First-principles data

PET-OMat-S (machine-learned potential) gives Fe5Ni7 (C2/m) an isotropic shear modulus μ (Hill approximation) of 75.42 GPa, an E_VRH of 196.6 GPa, a ν_VRH of 0.303, a vL (polycrystal) of 5.591 km s⁻¹, a polycrystalline shear wave velocity of 2.970 km s⁻¹ and a Debye temperature ΘD from the average sound velocity of 442.1 K.
HSEsol+SOC gives CaOF (C2/m) an average electron effective mass of 0.96 m_e.
PET-OMat-S (machine-learned potential) gives LuIrAl (P-62m) an elastic constant C44 of 52.97 GPa, a ν_VRH of 0.366, a vL (polycrystal) of 3.842 km s⁻¹, a polycrystalline shear wave velocity of 1.766 km s⁻¹ and a Debye temperature ΘD from the average sound velocity of 224.2 K.
MACE-MPA-0 (machine-learned potential) gives Co2PtFe8 (C2/m) an atomic volume of 12.3 Å^3/atom.
v2-sregTM gives MgCu5S3Te3 (P3m1) a DOS within ~0.4 eV of EF of 0.706 states/eV per atom.
r²SCAN gives Ru4Cu (Immm) (+1.2% biaxial strain in the (001) plane) a computed bandgap of 0.00 eV.
r²SCAN gives PbGe2SSe2 (Imm2) (at a pressure of 2 GPa) an absorption edge at α = 10 μm⁻¹ of 1.278 eV, a 589 nm reflectivity of 52.08 %, a RI at 589 nm of 5.041, an extinction coefficient at 589 nm of 2.364, a RI at 193 nm of 1.056 and an extinction coefficient at 193 nm of 1.904.
r²SCAN+D3(BJ) gives anti-CdCl2-type cesium monoxide (R-3m) (ε_biax = +3% in the (0001) plane, all other strains zero) a total energy per atom referenced to zero strain of 5.700 meV/atom and an avg. in-plane stress (+ = tension) of 0.941 GPa.
PET-MAD-S 1.6 (machine-learned potential) gives Ta2GaC (R-3m) an isotropic shear modulus μ (Hill approximation) of 64.54 GPa, an E_VRH of 171.8 GPa, an elastic constant C11 of 281.6 GPa, an elastic constant C12 of 108.5 GPa, an elastic constant C13 of 121.8 GPa and an elastic constant C33 of 256.5 GPa.
PBEsol gives Ni5Sn (R32) (spin polarisation off) a DOS within ~0.4 eV of EF of 1.528 states/eV per atom and a relative energy E_rel (FM-initialized state taken as zero) of 0.03 meV per Ni atom.
DSH predicts that Ga5Al3Se7S (P3m1) (at a pressure of 2 GPa) has a computed bandgap of 1.81 eV.
HSE06 predicts that Co11Si5 (Pm-3m) has a DOS within ~0.4 eV of EF of 0.134 states/eV per atom, a spin polarization around the Fermi energy of 49.21 % and a largest on-site spin moment of 2.234 μB.